First-principles data

According to ωB97M-V/SMD//B3LYP-D4, the transition state in the aqueous cleavage of the Ti-O bond of Ti(OH)3-OTi(OH)3 (a cluster model of TiO2) by OH⁻ (no further explicit waters, etchant at 1 mol/L, hydrolysis; at this point: Ti-O breaks) has a WBI(Ti–O_leaving) of 0.08, an intrinsic atomic orbital partial charge on the central titanium atom of 1.50 e and a charge of the departing O atom in the intrinsic atomic orbital basis of -0.85 e.
According to ωB97M-V/SMD//B3LYP-D4, the second transition state in the aqueous cleavage of the Ti-O bond of Ti(OH)3-OTi(OH)3 (a cluster model of TiO2) by HF (2 further explicit waters, etchant at 1 mol/L, a path on which the metal first binds the new group; at this point: Ti-O breaks) has a WBI(Ti–O_leaving) of 0.07, an intrinsic atomic orbital partial charge on the central titanium atom of 1.43 e and a charge of the departing O atom in the intrinsic atomic orbital basis of -0.73 e.
At the ωB97M-V/SMD//B3LYP-D4 level, the second transition state of Ti-O bond rupture in the wet etching of TiO2 by aqueous HF2⁻ (cluster model Ti(OH)F2-OTi(OH)3) (3 further explicit waters, etchant at 1 mol/L, a path on which the metal first binds the new group; at this point: Ti-F forms) shows a WBI(Ti–O_leaving) of 0.81, an intrinsic atomic orbital partial charge on the central titanium atom of 1.59 e, a charge of the departing O atom in the intrinsic atomic orbital basis of -0.71 e and a Wiberg bond index of the forming Ti–F bond of 0.04.
According to ωB97M-V/SMD//B3LYP-D4, the second transition state in the aqueous cleavage of the Ti-O bond of Ti(OH)3-OTi(OH)3 (a cluster model of TiO2) by acetic acid (3 further explicit waters, etchant at 1 mol/L, a path on which the metal first binds the new group; at this point: H transfer) has a WBI(Ti–O_leaving) of 0.39, an intrinsic atomic orbital partial charge on the central titanium atom of 1.47 e and a charge of the departing O atom in the intrinsic atomic orbital basis of -0.79 e.